Simulation summary

crystal, space group, system, theory, remark, result
tetragonal hafnium oxide, -, Si_O, HSE06, this charge state isn't settled, "d_min(Si–O), q = +6 1.71 Å; off-center distance of the Si dopant, charge state +6 2.51 Å; d_min(Si–Hf), q = -2 2.43 Å; off-center distance of the Si dopant, charge state -2 0.61 Å"
"4-atom Ti cluster on bare TiN(111), ending in Ti", -, "lowest form found, unreacted with the surface", RPBE, the same calculation in r2SCAN+rVV10 missed its lab check; the program warned about an electronic state; the slab's magnetism may be an artefact, "−E_form per atom of the adsorbed cluster, relative to isolated adatoms (positive = stable) 0.33 eV; energy cost of splitting off one atom as an isolated adatom 0.53 eV"
YNiIn, P-62m, r2SCAN structure, LAK, -, "specific Sharvin conductance, (0001) plane 0.644 ×10¹⁵ S/m²; specific Sharvin conductance, (10-10) plane 0.404 ×10¹⁵ S/m²; specific Sharvin conductance, (11-20) plane 0.411 ×10¹⁵ S/m²; specific Sharvin conductance, (10-11) plane 0.654 ×10¹⁵ S/m²"
bromine-covered silicon (001) 2×1 surface, -, "neutral Ge atom on Si's site, 2.36 nm² cell", ωB97M-V//r2SCAN+rVV10, r2SCAN+rVV10 missed its lab check, "ΔE(9→6), negative when favorable 0.00 eV"
the gas-phase dissociation Si(OH)3 → Si(OH)2 + OH, -, -, r2SCAN-D4//ωB97X-D3(BJ), not checked against measurements, bond dissociation energy at 0 K 3.60 eV
rutile titanium dioxide, P4_2/mnm, "H_i, charge 0, spin 1/2, about C1 symmetry, nucleus: Ti with 6 O at 1.88 to 2.02 Å, 2.83 Å from the atom with the most spin", HSE06, not checked against measurements, ⁴⁷Ti QCC 21.4 MHz; electric field gradient asymmetry parameter 0.06
"amorphous mixed oxide of indium, gallium and zinc in the atomic proportions 5:1:6", -, "In atom (bonded to 6 O; 3.79 Å from the defect) at an O vacancy holding two H (charge +2; as one H on metal and a hydroxyl; the missing O was bonded to 1 In, 1 Ga and 1 Zn; nearest metals Zn at 1.7 Å, Ga at 2.0 Å, In at 2.8 Å, Zn at 3.3 Å and Zn at 3.3 Å)", HSE06 on r2SCAN geometries, "such values missed their lab check, which had only other elements; a learned potential made the glass", ¹¹⁵In NMR quadrupolar coupling parameter C_Q -140 MHz
SrMg2Pd, Cmcm, "r2SCAN structure, axes a < c < b", LAK + Boltzmann transport with a constant relaxation time, the same calculation in r2SCAN missed its lab check on Hall coefficients for a constant mean free path; a component's sign depends on the scattering that is assumed; so anisotropic that a polycrystal's value can lie far from the mean, "ordinary RH at 295 K (H ∥ a, low-field limit, negative if electron-like) -1.52 ×10⁻¹⁰ m³/C; ordinary RH (B ∥ b, B → 0, 295 K) 0.572 ×10⁻¹⁰ m³/C; low-field ordinary Hall coefficient RH at 295 K for B ∥ c 0.641 ×10⁻¹⁰ m³/C; orientation-averaged normal Hall coefficient at 295 K (low field, negative for n-type conduction) -0.101 ×10⁻¹⁰ m³/C"
splitting of adsorbed Ta(NH)Br2 into adsorbed Ta(NH)Br and one bromine adatom on the nitrogen-terminated (10-11) plane of epsilon-phase TaN, -, -, optB88-vdW//rev-vdW-DF2, the same calculation in rev-vdW-DF2 missed its lab check; the saddle is mainly another motion than the bond's breaking, reaction barrier measured from the adsorbed reactant 0.48 eV
amorphous InGaZnO4 with 6.9 OH per nm², -, "N atom (bonded to 2 C and Zr, and to Ga of the surface; N-C 1.47 to 1.48 Å, N-Zr 2.26 Å, N-surface Ga 2.07 Å) of intact adsorbed ZrCp(NMe2)3, coverage 0.86 per nm²", r2SCAN ΔSCF on r2SCAN+rVV10 geometries, "not checked against measurements; one small patch, and a learned potential made the glass; the surface is metastable, as it has a lower form; at best metastable, as a reacted form is lower", ΔEB(N 1s) vs. gas-phase CpZr[N(CH3)2]3 (N bonded to 2 C and Zr) 0.87 eV; initial-state part of the N 1s shift (relative to N bonded to 2 C and Zr in gaseous ZrCp(NMe2)3) 1.82 eV; final-state (screening) part of the N 1s shift (relative to N bonded to 2 C and Zr in gaseous ZrCp(NMe2)3) -0.95 eV
Ir(111) (clean surface), -, "surface Ir atom (bonded to 9 Ir, and to C of the adsorbate; 0.2 Å above the adsorbate-free surface's top heavy atom; one of 2 alike) beside intact adsorbed W(CO)6, coverage 0.98 per nm²", r2SCAN+rVV10, "at best metastable, as a reacted form is lower", shortest Ir-Ir bond distance 2.73 Å; maximum bond distance r_max(Ir–Ir) 2.83 Å; Ir–C bond length to the adsorbate 1.95 Å
N2 adsorbed on Pt(111), -, -, r2SCAN+rVV10//rev-vdW-DF2, the same calculation in rev-vdW-DF2 missed its lab check on binding energies, harmonic free energy of adsorption at 10 Pa and 200 °C 0.63 eV; harmonic free energy of adsorption at 10 Pa and 300 °C 0.85 eV; harmonic free energy of adsorption at 10 Pa and 400 °C 1.06 eV
HfCp(NMe2)3 adsorbed on bare RuAl(110), -, "coverage 1.00 per nm², intact", r2SCAN+rVV10, "partly dissociated, with a bond stretched by over 18%; at best metastable, as a reacted form is lower in r2SCAN+rVV10", shortest Hf_ads–Al_surf bond distance 2.94 Å; shortest Hf_ads–Ru_surf bond distance 2.86 Å; shortest N_ads–Ru_surf bond distance 2.22 Å; shortest C_ads–Ru_surf bond distance 2.18 Å; shortest H_ads–Ru_surf bond distance 2.07 Å; largest change in Hf–C bond distance upon adsorption 2.084 Å
KAu4Sn6, Fddd, "r2SCAN structure, axes a < b < c", r²SCAN, -, vF (Fermi-surface average) 7.06 ×10⁵ m/s
interstitial H near the Si(001)/Al2O3 interface, -, "7.9 Å into the Si from interface 2, the lower (001) face of Si against Al2O3, bonded to 2 Si at charge +1, bonded to 1 Si at charge -1", TASK, one site in one model; the same calculation in HSE06 missed its lab check, effective correlation energy U_eff at charge state 0 0.01 eV
gas-phase ligand exchange WH2Cp2 + SiH2Cl2 → WHCp2Cl + SiH3Cl, -, -, transition-state theory with Eckart tunneling on r2SCAN-D4//ωB97X-D3(BJ), not checked against measurements, log₁₀ of the second-order rate constant (cm³ molecule⁻¹ s⁻¹) in the infinite-pressure limit at 100 °C -33.9; log₁₀ of the second-order rate constant (cm³ molecule⁻¹ s⁻¹) in the infinite-pressure limit at 200 °C -29.8; log₁₀ of the second-order rate constant (cm³ molecule⁻¹ s⁻¹) in the infinite-pressure limit at 300 °C -27.1; log₁₀ of the second-order rate constant (cm³ molecule⁻¹ s⁻¹) in the infinite-pressure limit at 400 °C -25.2
a-In-Zn-O (cation ratio In:Zn = 1:1), -, "In atom (neighbours O at 2.07, 2.16, 2.20, 2.24, 2.24 and 2.49 Å; nearest metal Zn at 2.89 Å; 3.56 Å from the defect) at interstitial H (charge 0; as H on metal; nearest metals Zn at 1.8 Å, Zn at 1.8 Å, In at 3.6 Å, In at 3.6 Å and Zn at 3.6 Å)", HSE06 on r2SCAN geometries, a learned potential made the glass; this form is never the stable one in HSE06, local s spin magnetization inside the PAW sphere -0.001 electrons; spin-up minus spin-down p occupancy of the atom's PAW sphere -0.001 electrons; d-projected spin population within the atomic PAW sphere 0.000 electrons
reaction RuCp2* + H* → Ru(Cp)* + CpH* on Ru(0001), -, -, rev-vdW-DF2, this method puts whole depositions too far uphill, "reaction energy E_rxn, non-interacting separate adsorbates -1.63 eV"
amorphous In-Ga-Zn oxide (In:Ga:Zn = 5:1:3), -, nearest metal to an H on metal at an O vacancy holding two H (charge 0), LAK on r2SCAN geometries, "such values missed their lab check, which had only other elements; a learned potential made the glass; some sites include a lasting rearrangement of the glass", "mean abs(C_Q) of ¹¹⁵In over 6 sites where the atom is In 282 MHz; lowest absolute value of C_Q(¹¹⁵In) across 6 sites occupied by indium 180 MHz; ¹¹⁵In quadrupole coupling e²qQ/h (C_Q), largest magnitude among 6 sites occupied by In 437 MHz; ¹¹⁵In NQCC (C_Q) magnitude scatter (1σ, N = 6 In sites) 103 MHz"
"Si(100)-(2×1), with one OH and one H on each dimer, and every OH on the same side of the row", -, "C atom (in C6H10; bonded to 2 C, and to Si of the surface; one of 2 alike) of reacted 3-hexyne (inserted into a surface Si-Si bond), coverage 0.85 per nm²", PBEsol ΔSCF on r2SCAN+rVV10 geometries, not checked against measurements; other products may be lower, core-level C 1s binding-energy shift (relative to C bonded to 2 C in gaseous hexyne) -1.65 eV
B1 lanthanum monosulfide, -, r2SCAN structure, HSE06, "without dispersion, so weakly bound layers or chains may lie too far apart", ρ₀λ product (constant mean free path approximation) 11.3 ×10⁻¹⁶ Ω m²
zincblende AlN with 6.25% Zr and 2.08% charge-compensating vacancies on the cation sublattice, -, "stress-free, one quasi-random Al44Zr3N48 cell", r²SCAN, the same calculation in HSE06 missed its lab check, calculated band gap (counting any defect levels) 2.23 eV
gaseous InMe(dmae)⁻, -, "singlet, anion of: (2-dimethylaminoethoxo)(methyl)indium", ωB97X-D3(BJ), -, zero-point vibrational energy 4.824 eV
fragmentation of gaseous Ga(NCO) into Ga⁻ and NCO upon electron attachment, -, -, B2GP-PLYP-D3(BJ)//ωB97X-D3(BJ), not checked against measurements; an atom's spin-orbit lowering may be too small, thermochemical threshold at 0 K 4.60 eV